unsupported ultrathin film of rutile-phase TiO2 (P42/mnm) consisting of 6 cation planes parallel to (100), 2×2 cell, with 5 HF taken up on each face per 54 Å² cell | r2SCAN+rVV10 (remark: not checked against measurements) | longitudinal surface stress along the 5.90 Å edge of the surface cell (negative if compressive) -0.83 N/m | surface stress in the in-plane direction orthogonal to the 5.90 Å edge of the surface cell (positive values tensile) -0.81 N/m | absolute value of the shear surface stress τxy with x parallel to the 5.90 Å lattice vector 0.00 N/m